transition-state theory on optB88-vdW//r2SCAN+rVV10 gives the reaction RuO4 → RuO3* + O* at a full inhibitor layer of butanal (bound by butanal → C4H7O* + ½ H2; 5.6 per nm²) on clean (100) surface of TiN (1.78 nm² cell, gas at 10 Pa) (remark: not checked against measurements; a higher saddle may lie on the way; each molecule is taken to wait as the bound ion; from a constrained structure, not a true saddle; its electronic state is in doubt; the inhibitors move aside, over an unknown barrier; the top may be a constrained point on the way into the layer; with estimated vibrations) a log10 of the reaction probability per collision (250 °C) of -2.6.
DFT-PBEsol gives antipolar orthorhombic (Pbca) ZrO2 with Lu on 12.5% of the cation sites and Nb on 12.5% of the cation sites (stress-free, one quasi-random Zr24Lu4Nb4O64 cell) (remark: not checked against measurements) a shortest edge of the pseudocubic cell of 5.019 Å, a middle edge of the pseudocubic cell of 5.076 Å and a longest edge of the pseudocubic cell of 5.243 Å.
r2SCAN+rVV10 predicts that Lu-doped wurtzite Al0.83Sc0.17N with Lu on 16.7% of cation sites (stress-free, one quasi-random Al32Sc8Lu8N48 cell) has a volume per cation site of 23.65 Å³, a c/a ratio of 1.537 and a mean internal parameter u of 0.3936.
scalar-relativistic CCSD(T) gives the Na + I system (two neutral atoms in free space) (lowest electronic state found, relative to the separate atoms) (remark: not checked against measurements) an interaction energy (2 Å apart) of -0.266 eV and an interaction energy (2.2 Å apart) of -2.064 eV.
HSE06 (partly with r2SCAN force constants) + T-matrix and Boltzmann transport gives Cr on Ga's site in zinc-blende GaAs (F-43m) (charge -1, 4 unpaired electrons, no free-carrier scattering, 1e20 defects/cm³) (remark: the same calculation in r2SCAN missed its lab check on dopants that give free carriers; the defect's scattering is probably a little low; leaves out scattering by the defect's spin or reorientation; rough, as its electronic state depends on the k-points) a mean phonon-defect scattering rate (0.5 THz) of 0.87 ns⁻¹, a mean phonon-defect scattering rate (1 THz) of 89 ns⁻¹, a mean phonon-defect scattering rate (1.5 THz) of 93 ns⁻¹, a mean phonon-defect scattering rate (2 THz) of 88 ns⁻¹, a mean phonon-defect scattering rate (3 THz) of 46 ns⁻¹ and a mean phonon-defect scattering rate (4 THz) of 7.2 ns⁻¹.
HSE06-D3(BJ)//r2SCAN+rVV10 gives the reaction H* + H* → H2(g) (recombinative desorption) at an adatom and the nearest rest atom (N-H and In-H) on 2×2-reconstructed InN(0001) surface with N adatoms and H coverage (1.30 nm² cell) (remark: not checked against measurements) a reaction energy (to the adsorbed products, before desorption) of 2.72 eV.
DFT (LDA) predicts that Ca-substituted m-phase Hf0.5Zr0.5O2 (P21/c) with a Ca cation fraction of 6.25% and a compensating O-vacancy fraction of 3.12% (clamped to the polar phase's (111) plane at +2% biaxial strain, in its own lowest orientation, one quasi-random Hf15Zr15Ca2O62 cell) (remark: not checked against measurements) has a calculated band gap (counting any defect levels) of 3.61 eV.
HSE06 on r2SCAN+rVV10 geometries predicts that zinc blende Al0.75Sc0.25N with Ga on 16.7% of the cation sites (stress-free, one quasi-random Al28Sc12Ga8N48 cell) (remark: this method missed its lab check) has a calculated band gap (counting any defect levels) of 4.19 eV.
rev-vdW-DF2 gives the N2O adsorption complex on clean Mo(110) (coverage 0.89 per nm², reacted: split into N2 (on Mo) and O (on Mo), 1 N-O bond opened) (remark: the same calculation in r2SCAN+rVV10 missed its lab check; other products may be lower) a reactive adsorption energy from the gas (negative if exothermic) of -6.04 eV.
CCSD(T) with measured sublimation enthalpies and rev-vdW-DF2's formation energy of the solid gives the reaction 3 Ir(C2H4)2Cp(g) + 1/2 Si2Cl6(g) + 3 H2(g) → Ir3Si(s) + 3 CpH(g) + 6 C2H4(g) + 3 HCl(g) a reaction enthalpy at 298 K of 1.40 eV.
LAK on r2SCAN geometries gives the F-43m InP host with carbon incorporated at 3.12% of the indium lattice positions (6.1×10²⁰ cm⁻³) (periodic array of neutral dopants, at the undoped r2SCAN+rVV10 lattice, site symmetry 3m, no spin-orbit coupling) (remark: not checked against measurements; another form is close in energy, and other methods may prefer it) a calculated mean energy of the minority-spin C p level in the gap (above the valence band edge) of 1.38 eV, a calculated bottom of the minority-spin C p level in the gap (above the valence band edge) of 1.34 eV, a calculated top of the minority-spin C p level in the gap (above the valence band edge) of 1.42 eV, a filling of the minority-spin C p level in the gap of 0.0 % and a share on C of the minority-spin C p level in the gap of 29 %.
r2SCAN+rVV10 predicts that a 4-atom platinum nucleus on the clean ZrN(100) surface (unreacted with the surface) (remark: this method missed its lab check) has an energy of the heaped or upright form less the flat-lying form of 0.59 eV.
optB88-vdW//rev-vdW-DF2 predicts that HCOOH* → CHOH* + O* on EtCp-precovered Ru(0001) (1.9 EtCp/nm²) (1.59 nm² cell) (remark: the same calculation in rev-vdW-DF2 missed its lab check on clean surfaces' barriers; the clean surface's cell may differ in width) has an energy of the transition state less that on the clean surface, both relative to the gas of 0.16 eV.
DFT-PBEsol predicts that La/Ta co-substituted ZrO2 (monoclinic, P21/c) with cation fractions of 6.25% and 6.25%, respectively (stress-free, one quasi-random Zr28La2Ta2O64 cell) has a mean static permittivity (at fixed strain) of 22.1, a lowest principal static permittivity (at fixed strain) of 17.8, a middle principal static permittivity (at fixed strain) of 23.2 and a highest principal static permittivity (at fixed strain) of 25.4.
LAK on r2SCAN geometries predicts that an O atom (neighbours Ga at 1.84 Å (which has 3 O), Zn at 2.00 Å (4 O), In at 2.40 Å (5 O), In at 2.46 Å (6 O); 2.54 Å from the defect) at an O vacancy (charge +1; the missing O was bonded to 1 Ga and 3 Zn; nearest metals Ga at 1.8 Å, Zn at 1.9 Å, Zn at 2.4 Å, Zn at 2.4 Å and Zn at 3.3 Å) in a-InGaZnO (In:Ga:Zn = 2:1:3) (remark: a learned potential made the glass; it may ionize in a larger cell; this form is never the stable one in HSE06) has a net s spin on the atom (in its PAW sphere) of 0.004 electrons and a net p spin on the atom (in its PAW sphere) of 0.055 electrons.
HSE06 on r2SCAN geometries gives an O atom (bonded to 1 In, 1 Ga and 2 Zn; 2.86 Å from the defect) at an O vacancy holding one H (charge +1; as H on metal; the missing O was bonded to 1 In, 1 Ga and 2 Zn; nearest metals Ga at 2.0 Å, Zn at 2.2 Å, Zn at 2.4 Å, In at 3.0 Å and Ga at 3.1 Å) in amorphous-phase InGaZnO4 (remark: such values missed their lab check; a learned potential made the glass) a quadrupole coupling C_Q of ¹⁷O of 3.33 MHz.
DD-r2SCAN predicts that an aluminum–oxygen divacancy in θ-Al2O3 (in its lowest form at each charge) (remark: the supercell may bias an open shell's anisotropy; not checked against measurements) has a slope of the formation energy with tensile biaxial strain in the (001) plane (charge 0) of 166 meV/% and a slope of the formation energy with tensile strain under uniaxial stress along [100] (charge 0) of 41 meV/%.
scalar-relativistic r2SCAN predicts that the Si + La system (two neutral atoms in free space) (lowest electronic state found, classical scattering by the repulsive part of the potential, La striking Si at rest, by laboratory energy) (remark: not checked against measurements) has a nuclear stopping cross section (at 595 eV) of 756 eV Å², a nuclear stopping cross section (at 1784 eV) of 1300 eV Å², a nuclear stopping cross section (at 5946 eV) of 2120 eV Å² and a nuclear stopping cross section (at 17838 eV) of 3030 eV Å².
r2SCAN with semicore states predicts that an O atom (bonded to 2 In and 1 Ga at 1.88 to 2.26 Å) in amorphous In-Ga-Zn oxide (In:Ga:Zn = 4:2:3) (defect-free, quenched sample 6) (remark: such values missed their lab check; a learned potential made the glass) has a quadrupole coupling C_Q of ¹⁷O of 3.41 MHz.
HSE06 (partly with r2SCAN force constants) + T-matrix and Boltzmann transport predicts that O on N's site in beta-Si3N4 (P63/m) (2c (on the threefold axis) N site, charge +1, no free-carrier scattering, 1e20 defects/cm³) (remark: the same calculation in r2SCAN missed its lab check on dopants that give free carriers; the defect's scattering is probably a little low; this method makes the pure crystal's conductivity far too high) has a lattice thermal conductivity at 300 K (perpendicular to c) of 130 W/(m K) and a lattice thermal conductivity at 300 K (along c) of 299 W/(m K).
CCSD(T)//ωB97X-D3(BJ) gives gaseous ReH (name: rhenium monohydride) (remark: not checked against measurements; includes a large, rough spin-orbit shift) an anion vertical detachment energy of 0.71 eV.
rev-vdW-DF2 on r2SCAN+rVV10 geometries gives the reaction Si-Si + H2O → Si-OH + H-Si of one molecule with one Si-Si bond in silicon-rich hydrogenated amorphous silicon nitride (SiN:H) with 13% H (modelled as Si52N56H16) (at one 2.5 Å bond picked as typical, with the attacked Si bonded to 3 N and 1 Si, and the leaving Si to 3 N and 1 Si at angles of 81°, 109° and 133° to the bond) (remark: not checked against measurements; the glass is a bond-switching model) an energy of the molecule beside the bond before it reacts (relative to the free gas and the empty glass) of -0.68 eV.
ωB97M-V//r2SCAN+rVV10 predicts that the reaction O-SiMe2(NMe2)* + NH2 → O-SiMe(NMe2)(CH2)* + NH3 (hydrogen abstraction by a radical; following O-H* + SiMe2(NMe2)2 → O-SiMe2(NMe2)* + HNMe2; the grafted Si is bonded to one O of the surface) on low-cristobalite SiO2(101) with 4.9 single silanol groups per square nanometre (1.63 nm² cell) (remark: not checked against measurements; depends on whether the radical takes a hydrogen bond) has an activation barrier (from the adsorbed state) of 0.60 eV, a transition-state energy (relative to the separated reactants) of 0.39 eV and a reverse barrier (from the adsorbed products) of 0.79 eV.
r2SCAN+rVV10 predicts that Pbcn-phase Hf0.5Zr0.5O2 with C substituting 6.25% of the cations (stress-free, one quasi-random Hf15Zr15C2O64 cell) has an effective coordination number of C of 3.0, a mean bond length of C of 1.298 Å, an effective coordination number of Hf of 5.6, a mean bond length of Hf of 2.066 Å, an effective coordination number of Zr of 5.5 and a mean bond length of Zr of 2.083 Å.